CuAu-I ordered In0.5Ga0.5As (P-4m2), Si_In-Be_Ga complex, chemically ordered alloy, most stable configuration at every charge state
functional: HSE06
remark: not checked against measurements
ΔEf (q = 0) at a hydrostatic volume change ΔV/V0 = -1.5%: -179 meV
ΔEf (q = 0) at a hydrostatic volume change ΔV/V0 = +1.5%: 170 meV
change in defect formation energy at -2% biaxial strain in the (001) plane for charge state 0: -214 meV
change in defect formation energy at +2% biaxial strain in the (001) plane for charge state 0: 206 meV
change in defect formation energy at -1% strain under uniaxial stress along [100] of the tetragonal cell for charge state 0, most favorable orientation: -53 meV
change in defect formation energy at +1% strain under uniaxial stress along [100] of the tetragonal cell for charge state 0, most favorable orientation: 50 meV

wurtzite GaN, Ge_Ga-Fe_Ga complex, most stable geometry for each charge state
functional: HSE06
remark: not checked against measurements
ΔEf (q = 0) at a hydrostatic volume change ΔV/V0 = -1.5%: 28 meV
ΔEf (q = 0) at a hydrostatic volume change ΔV/V0 = +1.5%: -28 meV
change in defect formation energy at -2% biaxial strain in the (001) plane for charge state 0: 62 meV
change in defect formation energy at +2% biaxial strain in the (001) plane for charge state 0: -85 meV
strain-induced shift in formation energy for the lowest-energy defect orientation, uniaxial stress along [100], -1% strain, q = 0: 1 meV
strain-induced shift in formation energy for the lowest-energy defect orientation, uniaxial stress along [100], +1% strain, q = 0: -25 meV

m-ZrO2, Y_Zr-Y_Zr complex, most stable geometry for each charge state
functional: HSE06
remark: the pair may not be bound; not checked against measurements
hydrostatic strain-induced shift in formation energy for charge state q = -2 at ΔV/V = -1.5%, with EF at the valence band maximum: 267 meV
hydrostatic strain-induced shift in formation energy for charge state q = -2 at ΔV/V = +1.5%, with EF at the valence band maximum: -249 meV
ΔE_form (-2% biaxial strain, (001) plane, q = -2, EF at VBM): 654 meV
ΔE_form (+2% biaxial strain, (001) plane, q = -2, EF at VBM): -536 meV
change in defect formation energy at -1% strain under uniaxial stress along [100], charge state -2, Fermi level at the VBM: 142 meV
change in defect formation energy at +1% strain under uniaxial stress along [100], charge state -2, Fermi level at the VBM: -146 meV

ZrSiO4 (I41/amd), V_O-La_Zr complex, most stable geometry for each charge state
functional: HSE06
remark: the supercell may bias an open shell's anisotropy; not checked against measurements
hydrostatic strain-induced shift in formation energy for charge state q = -2 at ΔV/V = -1.5%, with EF at the valence band maximum: 310 meV
hydrostatic strain-induced shift in formation energy for charge state q = -2 at ΔV/V = +1.5%, with EF at the valence band maximum: -321 meV
ΔE_form (-2% biaxial strain, (001) plane, q = -2, EF at VBM): 374 meV
ΔE_form (+2% biaxial strain, (001) plane, q = -2, EF at VBM): -402 meV
strain-induced shift in formation energy for the lowest-energy defect orientation, uniaxial stress along [100], -1% strain, q = -2, EF = E_VBM: 48 meV
strain-induced shift in formation energy for the lowest-energy defect orientation, uniaxial stress along [100], +1% strain, q = -2, EF = E_VBM: -134 meV

β-Ga2O3 (C2/m), V_Ga-Hf_Ga complex, most stable geometry for each charge state
functional: HSE06
remark: not checked against measurements
hydrostatic strain-induced shift in formation energy for charge state q = -2 at ΔV/V = -1.5%, with EF at the valence band maximum: 148 meV
hydrostatic strain-induced shift in formation energy for charge state q = -2 at ΔV/V = +1.5%, with EF at the valence band maximum: -161 meV
ΔE_form (-2% biaxial strain, (001) plane, q = -2, EF at VBM): 40 meV
ΔE_form (+2% biaxial strain, (001) plane, q = -2, EF at VBM): -375 meV
change in defect formation energy at -1% strain under uniaxial stress along [100], charge state -2, Fermi level at the VBM: 82 meV
change in defect formation energy at +1% strain under uniaxial stress along [100], charge state -2, Fermi level at the VBM: -96 meV

rock-salt MgO, Li_Mg-Ga_Mg complex, most stable geometry for each charge state
functional: HSE06
remark: the supercell may bias an open shell's anisotropy; not checked against measurements
hydrostatic strain-induced shift in formation energy for charge state q = +1 at ΔV/V = -1.5%, with EF at the valence band maximum: -12 meV
hydrostatic strain-induced shift in formation energy for charge state q = +1 at ΔV/V = +1.5%, with EF at the valence band maximum: 9 meV
ΔEf at +2% biaxial strain in the (001) plane, lowest-energy defect orientation, q = +1, EF = E_VBM: 12 meV
strain-induced shift in formation energy for the lowest-energy defect orientation, uniaxial stress along [110], +1% strain, q = +1, EF = E_VBM: 35 meV

HfO2 (Pca21), Al on Hf's site next to Y on Hf's site, in its lowest form at each charge
functional: HSE06
remark: not checked against measurements
hydrostatic strain-induced shift in formation energy for charge state q = -2 at ΔV/V = -1.5%, with EF at the valence band maximum: 100 meV
hydrostatic strain-induced shift in formation energy for charge state q = -2 at ΔV/V = +1.5%, with EF at the valence band maximum: -99 meV
ΔE_form (-2% biaxial strain, (001) plane, q = -2, EF at VBM): 12 meV
change in defect formation energy at -1% strain under uniaxial stress along [100], charge state -2, Fermi level at the VBM: -14 meV
change in defect formation energy at +1% strain under uniaxial stress along [100], charge state -2, Fermi level at the VBM: 5 meV

ZnTe (F-43m), V_Te, most stable geometry for each charge state
functional: HSE06
remark: not checked against measurements
hydrostatic strain-induced shift in formation energy for charge state q = +2 at ΔV/V = -1.5%, with EF at the valence band maximum: 140 meV
hydrostatic strain-induced shift in formation energy for charge state q = +2 at ΔV/V = +1.5%, with EF at the valence band maximum: -141 meV
ΔEf at -2% biaxial strain in the (001) plane, lowest-energy defect orientation, q = +2, EF = E_VBM: 268 meV
ΔEf at +2% biaxial strain in the (001) plane, lowest-energy defect orientation, q = +2, EF = E_VBM: 0 meV
strain-induced shift in formation energy for the lowest-energy defect orientation, uniaxial stress along [110], -1% strain, q = +2, EF = E_VBM: 136 meV
strain-induced shift in formation energy for the lowest-energy defect orientation, uniaxial stress along [110], +1% strain, q = +2, EF = E_VBM: 4 meV

alpha-quartz SiO2 (P3221), Hf_Si-F_O complex, most stable geometry for each charge state
functional: HSE06
remark: not checked against measurements
hydrostatic strain-induced shift in formation energy for charge state q = +1 at ΔV/V = -1.5%, with EF at the valence band maximum: 27 meV
hydrostatic strain-induced shift in formation energy for charge state q = +1 at ΔV/V = +1.5%, with EF at the valence band maximum: -18 meV
ΔE_form (-2% biaxial strain, (001) plane, q = +1, EF at VBM): 71 meV
ΔE_form (+2% biaxial strain, (001) plane, q = +1, EF at VBM): -12 meV
strain-induced shift in formation energy for the lowest-energy defect orientation, uniaxial stress along [100], -1% strain, q = +1, EF = E_VBM: -34 meV
strain-induced shift in formation energy for the lowest-energy defect orientation, uniaxial stress along [100], +1% strain, q = +1, EF = E_VBM: -47 meV

2H-AlN, S_N-Ca_Al complex, most stable geometry for each charge state
functional: HSE06
remark: not checked against measurements
ΔEf (q = 0) at a hydrostatic volume change ΔV/V0 = -1.5%: 480 meV
ΔEf (q = 0) at a hydrostatic volume change ΔV/V0 = +1.5%: -469 meV
change in defect formation energy at -2% biaxial strain in the (001) plane for charge state 0: 1160 meV
change in defect formation energy at +2% biaxial strain in the (001) plane for charge state 0: -1128 meV
strain-induced shift in formation energy for the lowest-energy defect orientation, uniaxial stress along [100], -1% strain, q = 0: 200 meV
strain-induced shift in formation energy for the lowest-energy defect orientation, uniaxial stress along [100], +1% strain, q = 0: -207 meV

zinc-blende GaP (F-43m), Hg on Ga's site, in its lowest form at each charge
functional: HSE06
remark: not checked against measurements
ΔEf (q = 0) at a hydrostatic volume change ΔV/V0 = -1.5%: 71 meV
ΔEf (q = 0) at a hydrostatic volume change ΔV/V0 = +1.5%: -69 meV
E_f(ε) − E_f(0) for charge state q = 0, biaxial strain ε = -2% in the (001) plane, most favorable orientation: 35 meV
E_f(ε) − E_f(0) for charge state q = 0, biaxial strain ε = +2% in the (001) plane, most favorable orientation: -191 meV
strain-induced shift in formation energy for the lowest-energy defect orientation, uniaxial stress along [110], -1% strain, q = 0: -20 meV
strain-induced shift in formation energy for the lowest-energy defect orientation, uniaxial stress along [110], +1% strain, q = 0: -48 meV

HfZrO4 (Pc), C on O's site next to Mg on Hf's site, an ordered alloy, in its lowest form at each charge
functional: HSE06
remark: not checked against measurements
hydrostatic strain-induced shift in formation energy for charge state q = +2 at ΔV/V = -1.5%, with EF at the valence band maximum: 84 meV
hydrostatic strain-induced shift in formation energy for charge state q = +2 at ΔV/V = +1.5%, with EF at the valence band maximum: -100 meV
ΔE_form (-2% biaxial strain, (001) plane, q = +2, EF at VBM): 105 meV
ΔE_form (+2% biaxial strain, (001) plane, q = +2, EF at VBM): -196 meV
change in defect formation energy at -1% strain under uniaxial stress along [100], charge state +2, Fermi level at the VBM: 27 meV
change in defect formation energy at +1% strain under uniaxial stress along [100], charge state +2, Fermi level at the VBM: -30 meV

sphalerite-type CdTe, Sn_Cd, most stable geometry for each charge state
functional: HSE06
remark: not checked against measurements
ΔEf (q = 0) at a hydrostatic volume change ΔV/V0 = -1.5%: 77 meV
ΔEf (q = 0) at a hydrostatic volume change ΔV/V0 = +1.5%: -75 meV
change in defect formation energy at -2% biaxial strain in the (001) plane for charge state 0: 62 meV
change in defect formation energy at +2% biaxial strain in the (001) plane for charge state 0: -78 meV
ΔE^f (q = 0, σ ∥ [110], ε = -1%): 14 meV
ΔE^f (q = 0, σ ∥ [110], ε = +1%): -22 meV

zinc-blende GaAs (F-43m), Ga on As's site next to Te on As's site, in its lowest form at each charge
functional: HSE06
remark: the spin is unsure
hydrostatic strain-induced shift in formation energy for charge state q = +1 at ΔV/V = -1.5%, with EF at the valence band maximum: 146 meV
hydrostatic strain-induced shift in formation energy for charge state q = +1 at ΔV/V = +1.5%, with EF at the valence band maximum: -148 meV
ΔEf at +2% biaxial strain in the (001) plane, lowest-energy defect orientation, q = +1, EF = E_VBM: -146 meV
strain-induced shift in formation energy for the lowest-energy defect orientation, uniaxial stress along [110], -1% strain, q = +1, EF = E_VBM: 44 meV
strain-induced shift in formation energy for the lowest-energy defect orientation, uniaxial stress along [110], +1% strain, q = +1, EF = E_VBM: -47 meV

4H-SiC (P63mc), pair made of vanadium substituting for silicon and gallium substituting for silicon, most stable geometry for each charge state
functional: HSE06
remark: the pair may not be bound; not checked against measurements
hydrostatic strain-induced shift in formation energy for charge state q = -2 at ΔV/V = -1.5%, with EF at the valence band maximum: 243 meV
hydrostatic strain-induced shift in formation energy for charge state q = -2 at ΔV/V = +1.5%, with EF at the valence band maximum: -238 meV
ΔE_form (-2% biaxial strain, (001) plane, q = -2, EF at VBM): 495 meV
ΔE_form (+2% biaxial strain, (001) plane, q = -2, EF at VBM): -855 meV
strain-induced shift in formation energy for the lowest-energy defect orientation, uniaxial stress along [100], -1% strain, q = -2, EF = E_VBM: -8 meV
strain-induced shift in formation energy for the lowest-energy defect orientation, uniaxial stress along [100], +1% strain, q = -2, EF = E_VBM: -208 meV

CaF2 (Fm-3m), V_Ca-Y_Ca complex, most stable geometry for each charge state
functional: HSE06
remark: not checked against measurements
hydrostatic strain-induced shift in formation energy for charge state q = -1 at ΔV/V = -1.5%, with EF at the valence band maximum: 82 meV
hydrostatic strain-induced shift in formation energy for charge state q = -1 at ΔV/V = +1.5%, with EF at the valence band maximum: -88 meV
ΔEf at -2% biaxial strain in the (001) plane, lowest-energy defect orientation, q = -1, EF = E_VBM: 70 meV
ΔEf at +2% biaxial strain in the (001) plane, lowest-energy defect orientation, q = -1, EF = E_VBM: -327 meV
strain-induced shift in formation energy for the lowest-energy defect orientation, uniaxial stress along [110], -1% strain, q = -1, EF = E_VBM: 10 meV
strain-induced shift in formation energy for the lowest-energy defect orientation, uniaxial stress along [110], +1% strain, q = -1, EF = E_VBM: -44 meV